{"formula": "gas-phase dissociative ionization e⁻ + Sn(CH2Ph)Cl3 → SnCl3⁺ + CH2Ph + 2 e⁻", "xc": "r2SCAN-D4//ωB97X-D3(BJ)", "remark": "not checked against measurements", "thermochemical threshold energy at 0 K [eV]": 10.87}
{"formula": "dissociative ionization of gas-phase AlHI2 by electron impact to give AlHI⁺ + I + 2e⁻", "xc": "PBE0-D3(BJ)//ωB97X-D3(BJ)", "remark": "not checked against measurements", "thermochemical threshold energy at 0 K [eV]": 10.65}
{"formula": "gas-phase ion-pair dissociation e⁻ + SnF2Cl2 → SnFCl2⁺ + F⁻ + e⁻", "xc": "r2SCAN-D4//ωB97X-D3(BJ)", "remark": "not checked against measurements", "thermochemical threshold energy at 0 K [eV]": 10.38}
{"formula": "dissociative (e,2e) reaction of gas-phase Ti(GeH3)Cl3 leading to neutral Ti(GeH3)Cl2 and the Cl⁺ ion", "xc": "r2SCAN-D4//ωB97X-D3(BJ)", "remark": "not checked against measurements", "thermochemical threshold energy at 0 K [eV]": 17.52}
{"formula": "the gas-phase dissociative ionization e⁻ + AlH2(OtBu) → AlH(OtBu)⁺ (rearranged) + H + 2 e⁻", "xc": "r2SCAN-D4//ωB97X-D3(BJ)", "remark": "not checked against measurements", "thermochemical threshold energy at 0 K [eV]": 10.06}
{"formula": "gas-phase dissociative ionization e⁻ + CH2C≡CH → CHCCH + H⁺ + 2 e⁻", "case": "parent molecule: propargyl radical", "xc": "CCSD(T)//ωB97X-D3(BJ)", "remark": "not checked against measurements", "thermochemical threshold energy at 0 K [eV]": 17.75}
{"formula": "gas-phase dissociative electron attachment e⁻ + GeEtCl → GeEt⁻ + Cl", "xc": "ωB97M-V//ωB97X-D3(BJ)", "remark": "not checked against measurements", "thermochemical threshold energy at 0 K [eV]": 3.42}
{"formula": "the gas-phase dissociative ionization e⁻ + NClBr2 → NBr2 + Cl⁺ + 2 e⁻", "xc": "CCSD(T)//ωB97X-D3(BJ)", "remark": "not checked against measurements", "thermochemical threshold energy at 0 K [eV]": 14.49}
{"formula": "gas-phase ion-pair dissociation e⁻ + BrNO → NBr⁺ + O⁻ + e⁻", "xc": "B2GP-PLYP-D3(BJ)//ωB97X-D3(BJ)", "remark": "not checked against measurements; spin-contaminated", "thermochemical threshold energy at 0 K [eV]": 14.62}
{"formula": "the gas-phase dissociative ionization e⁻ + GeMe3(NH2) → GeMe2(NH2) + CH3⁺ + 2 e⁻", "xc": "r2SCAN-D4//ωB97X-D3(BJ)", "remark": "not checked against measurements", "thermochemical threshold energy at 0 K [eV]": 13.17}
{"formula": "the gas-phase dissociative ionization e⁻ + WO2S → WOS + O⁺ + 2 e⁻", "xc": "r2SCAN-D4//ωB97X-D3(BJ)", "remark": "not checked against measurements; a ground state's spin is unsure", "thermochemical threshold energy at 0 K [eV]": 20.25}
{"formula": "dissociative (e,2e) reaction of gas-phase NbCl leading to Cl⁺ and atomic Nb", "xc": "PBE0-D3(BJ)//ωB97X-D3(BJ)", "remark": "not checked against measurements", "thermochemical threshold energy at 0 K [eV]": 17.43}
{"formula": "gas-phase dissociative ionization e⁻ + FeCp(CO) → FeCp⁺ + CO + 2 e⁻", "xc": "ωB97M-V//ωB97X-D3(BJ)", "remark": "not checked against measurements", "thermochemical threshold energy at 0 K [eV]": 8.18}
{"formula": "electron-induced dipolar dissociation (DD) of an isolated VF molecule into V⁺ and F⁻", "xc": "B2GP-PLYP-D3(BJ)//ωB97X-D3(BJ)", "remark": "not checked against measurements", "thermochemical threshold energy at 0 K [eV]": 8.80}
{"formula": "the gas-phase dissociative ionization e⁻ + InMe(iBu) → In(iBu) + CH3⁺ + 2 e⁻", "xc": "r2SCAN-D4//ωB97X-D3(BJ)", "remark": "not checked against measurements", "thermochemical threshold energy at 0 K [eV]": 11.28}
{"formula": "gas-phase dissociative ionization e⁻ + P(tBu) → P⁺ + tBu + 2 e⁻", "xc": "ωB97M-V//ωB97X-D3(BJ)", "remark": "not checked against measurements", "thermochemical threshold energy at 0 K [eV]": 12.68}